Calculations on the (100) surface of Rb2HfO3 (Cmcm) with r2SCAN meta-GGA yield a specific surface energy of 0.45 J m⁻².
With r2SCAN meta-GGA, we obtain for monoclinic Mn$_{3}$Au$_{11}$ (101) (C2/m) a specific surface energy of 1.22 J m⁻².
With r²SCAN+D4, we obtain for monoclinic GeSiSe$_{3}$ (120) (P2$_{1}$/c) a specific surface energy of 0.20 J m⁻².
With r²SCAN+rVV10, we obtain for monoclinic AgCdGaTe$_{3}$ (22-1) (Cc) a specific surface energy of 0.43 J m⁻².
Calculations on cubic Sc$_{2}$O (111) (Fd-3m) with r2SCAN meta-GGA yield a specific surface energy of 1.24 J m⁻².
With r2SCAN meta-GGA, we obtain for rhombohedral Dy$_{2}$Fe$_{14}$Al$_{3}$ (02-21) (R-3m) a specific surface energy of 1.91 J m⁻².
Calculations on rhombohedral Zr$_{2}$AsS (01-12) (R3m) with r2SCAN meta-GGA yield a specific surface energy of 0.85 J m⁻².
With r2SCAN meta-GGA, we obtain for trigonal Ag$_{3}$In$_{2}$ (10-10) (P-3m1) a specific surface energy of 0.78 J m⁻².
With r²SCAN+rVV10, we obtain for orthorhombic ordered GeTe$_{0.25}$Se$_{0.75}$ (210) (Pmn2$_{1}$) a specific surface energy of 0.33 J m⁻².
With r²SCAN+rVV10, we obtain for trigonal Ge$_{2}$Te$_{3}$ (01-12) (P-3m1) a specific surface energy of 0.36 J m⁻².
Calculations on orthorhombic Sc$_{2}$Si (210) (Pnma) with r²SCAN+rVV10 yield a specific surface energy of 1.59 J m⁻².
With r2SCAN meta-GGA, we obtain for tetragonal ordered MgSn$_{0.5}$Si$_{0.5}$P$_{2}$ (100) (I-4) a specific surface energy of 1.05 J m⁻².
Calculations on alpha-ThSi2-type LaGe$_{2}$ (107) with r2SCAN meta-GGA yield a specific surface energy of 0.65 J m⁻².
With r2SCAN meta-GGA, we obtain for orthorhombic CeV$_{2}$O$_{5}$ (130) (Pbam) a specific surface energy of 1.16 J m⁻².
Calculations on the (0001) surface of CuTl2P (R3m) with r²SCAN+rVV10 yield a specific surface energy of 0.18 J m⁻².
With r²SCAN+rVV10, we obtain for orthorhombic Na$_{3}$Ag$_{4}$Sb$_{4}$ (001) (Immm) a specific surface energy of 0.60 J m⁻².
Calculations on orthorhombic AgHgSeF (011) (Pmma) with r2SCAN meta-GGA yield a specific surface energy of 0.21 J m⁻².
Calculations on orthorhombic MgSiSbP (012) (I2$_{1}$2$_{1}$2$_{1}$) with r2SCAN meta-GGA yield a specific surface energy of 0.65 J m⁻².
With r2SCAN meta-GGA, we obtain for the (10-10) surface of Zn2Ti3O8 (P63mc) a specific surface energy of 1.16 J m⁻².
With r2SCAN meta-GGA, we obtain for trigonal MgZrN$_{2}$ (10-13) (P3m1) (remark: may be polar) a specific surface energy of 1.78 J m⁻².
Calculations on the (112) surface of Fe6CoGe (P4/mmm) with r2SCAN meta-GGA yield a specific surface energy of 2.16 J m⁻².
With r2SCAN meta-GGA, we obtain for hexagonal Al$_{4}$C$_{3}$ (0001) (P6$_{3}$mc) a specific surface energy of 1.24 J m⁻².
With r2SCAN meta-GGA, we obtain for monoclinic CaLaMgTaO$_{6}$ (012) (P2$_{1}$) a specific surface energy of 1.47 J m⁻².
With r²SCAN+rVV10, we obtain for tetragonal La$_{5}$Sb$_{4}$S (310) (I4/m) a specific surface energy of 0.68 J m⁻².